Task: estimate the r2SCAN meta-GGA result for LaY$_3$Co$_8$P$_8$ (P4/mmm, No. 123) (remark: metallic, and in good metals electrons carry most of the heat).
Answer: bulk over shear modulus 1.49, longitudinal sound speed 6.43 km/s, transverse sound speed 3.83 km/s, mean sound speed 4.24 km/s, Debye temperature 520 K and minimum lattice thermal conductivity 1.3 W/(m K)